{"formula": "fergusonite LuNbO₄", "xc": "HSE06+BSE", "remark": "doubtful", "binding energy of the lowest direct exciton [eV]": 0.833, "energy of the lowest bright exciton [eV]": 4.976, "refractive index at 589 nm with excitons": 2.240}
{"formula": "orthorhombic SeO₂", "sg": "Pmc2₁, orthorhombic", "xc": "HSE06+BSE", "binding energy of the lowest direct exciton [eV]": 1.260, "energy of the lowest bright exciton [eV]": 4.255, "onset of strong absorption (10 per μm) [eV]": 4.082, "reflectance at 589 nm [%]": 12.99, "refractive index at 589 nm": 2.127, "measured": "SeO2 (P42/mbc): refractive index = 1.76 (at 589 nm)"}
{"formula": "hexagonal SbCl₅", "sg": "P6₃/mmc, hexagonal", "case": "pressure: 1.5 GPa", "xc": "HSE06+BSE", "binding energy of the lowest direct exciton [eV]": 1.288}
{"formula": "monoclinic PbC₂O₄", "sg": "C2/c, monoclinic", "case": "same cell size and shape as SnC₂O₄", "xc": "HSE06+BSE", "binding energy of the lowest direct exciton [eV]": 1.916}
{"formula": "cubic C₄H₁₂Br₄FeP", "sg": "F4̄3m, cubic", "case": "pressure: 2 GPa", "xc": "G0W0+BSE", "binding energy of the lowest direct exciton [eV]": 1.830, "energy of the lowest bright exciton [eV]": 2.858, "refractive index at 589 nm with excitons": 1.850}
{"formula": "monoclinic CdTiSi₂O₇", "sg": "C2, monoclinic", "xc": "G0W0+BSE", "binding energy of the lowest direct exciton [eV]": 1.046, "energy of the lowest bright exciton [eV]": 4.737, "onset of strong absorption (10 per μm) [eV]": 4.925, "reflectance at 589 nm [%]": 10.42, "refractive index at 589 nm": 1.954}
{"formula": "rhombohedral NiMoF₆ (nickel molybdenum fluoride)", "sg": "R3̄, rhombohedral", "xc": "evGW+BSE", "binding energy of the lowest direct exciton [eV]": 3.247, "energy of the lowest bright exciton [eV]": 3.915}
{"formula": "monoclinic BaSrLaTaO₆", "sg": "Cm, monoclinic", "xc": "G0W0+BSE", "remark": "doubtful", "binding energy of the lowest direct exciton [eV]": 0.861, "energy of the lowest bright exciton [eV]": 4.854, "onset of strong absorption (10 per μm) [eV]": 4.789, "reflectance at 589 nm [%]": 12.51, "refractive index at 589 nm": 2.094}
{"formula": "rhombohedral NaAgC₂N₂", "sg": "R3̄m, rhombohedral", "xc": "HSE06+BSE", "binding energy of the lowest direct exciton [eV]": 1.046, "energy of the lowest bright exciton [eV]": 2.746, "onset of strong absorption (10 per μm) [eV]": 2.559, "reflectance at 589 nm [%]": 14.02, "refractive index at 589 nm": 2.197}
{"formula": "Tl2RbAsF6", "sg": "Fm-3m", "xc": "G0W0+BSE", "binding energy of the lowest direct exciton [eV]": 1.121, "energy of the lowest bright exciton [eV]": 3.417, "onset of strong absorption (10 per μm) [eV]": 3.290, "reflectance at 589 nm [%]": 8.671, "refractive index at 589 nm": 1.835}
{"formula": "monoclinic Ba₂Sc₂O₅ (barium scandium oxide)", "sg": "C2/m, monoclinic", "case": "same cell size and shape as Sr₂Sc₂O₅", "xc": "HSE06+BSE", "binding energy of the lowest direct exciton [eV]": 0.574, "energy of the lowest bright exciton [eV]": 4.461, "refractive index at 589 nm with excitons": 2.064}